First-principles data

Compound	Case	Theory	Remark	Energy relative to the adsorbed state N* [eV]
subsurface interstitial N under the Si-terminated hexagonal MoSi2(10-11) surface	least strongly bound atom of the N adlayer (5.6 nm⁻², 4 per cell), lowest-energy site at a depth of 2.15 to 4.3 Å, other adatoms remaining on the surface	BEEF-vdW on rescaled rev-vdW-DF2 geometries	the same calculation in rev-vdW-DF2 missed its lab check on pure metals; the layer reconstructs the surface, and other reconstructions may be lower; reference state: metastable, as a structure with another adatom moved lies lower	2.41
subsurface interstitial N under the Sc-terminated ScSi(010) surface	axes c < a < b, the most weakly bound atom of an adsorbed layer of 5.2 N atoms/nm² (3 per cell), with the others left on the surface, most stable site 2.15 to 4.3 Å deep	r2SCAN+rVV10 on rescaled rev-vdW-DF2 geometries	the same calculation in rev-vdW-DF2 missed its lab check on pure metals	-0.16
subsurface interstitial N under the Si-terminated NbSi2(10-12) surface	the most weakly bound atom of an adsorbed layer of 9.8 N atoms/nm² (10 per cell), with the others left on the surface, most stable site up to 2.15 Å deep	RPBE on rescaled rev-vdW-DF2 geometries	the same calculation in rev-vdW-DF2 missed its lab check on pure metals; the layer reconstructs the surface, and other reconstructions may be lower	-0.14
N absorbed interstitially just under the Al-terminated Al3Ti(110) surface	weakest-bound N at 10.0 atoms/nm² (7/cell), most stable subsurface site at depth ≤ 2.15 Å, others still adsorbed	RPBE on rescaled rev-vdW-DF2 geometries	the same calculation in rev-vdW-DF2 missed its lab check on pure metals; the layer reconstructs the surface, and other reconstructions may be lower; a whole plane shifted sideways, so it may depend on the slab's size; metastable, as a structure with a displaced host atom lies lower; reference state: metastable, as a structure with a displaced host atom lies over 1 eV lower	-0.77
subsurface interstitial N under the Ru(10-10) surface	the most weakly bound atom of an adsorbed layer of 4.3 N atoms/nm² (3 per cell), with the others left on the surface, most stable site up to 2.15 Å deep	rev-vdW-DF2	this method missed its lab check on pure metals	1.51
interstitial nitrogen just below the Co/Si-terminated (100) surface of CoSi	N coverage of 1.3 atoms/nm², most favorable site at most 2.15 Å beneath the surface	BEEF-vdW on rescaled rev-vdW-DF2 geometries	the same calculation in rev-vdW-DF2 missed its lab check on pure metals	1.76